{"compound": "ScZrN", "space_group": "#187", "system": "-0.75% equibiaxial strain in (11-20)", "method": "HSE06", "remark": "without LO-TO splitting", "top zone-centre optical mode [cm⁻¹]": 577}
{"compound": "ScTaO4", "space_group": "#15", "system": "-2.4% equibiaxial strain in (001)", "method": "PBEsol", "lowest zone-center optical phonon frequency (negative if imaginary) [cm⁻¹]": 111.6}
{"compound": "Zr2TiNi", "space_group": "P4/mmm", "method": "r²SCAN", "ρ_0λ within the basal plane [10⁻¹⁶ Ω m²]": 10.69, "ρλ along the c-axis [10⁻¹⁶ Ω m²]": 12.20}
{"compound": "Y3Zn2In", "space_group": "#123", "method": "PBEsol", "mean atomic volume [Å³/atom]": 23.0}
{"compound": "Ga4P2AsSb", "space_group": "P3m1", "method": "PBEsol", "mean atomic volume [Å³/atom]": 22.7}
{"compound": "N2S3O2", "space_group": "#15", "system": "pressurized to 8 GPa", "method": "RS-DDH", "calculated minimum direct band gap [eV]": 1.868}
{"compound": "IrPt2Ni", "space_group": "#47", "method": "HSE06", "remark": "doubtful", "mean atomic volume [Å³/atom]": 14.4}
{"compound": "RbNaSc2S4", "space_group": "#187", "method": "DSH", "calculated minimum direct band gap [eV]": 4.441}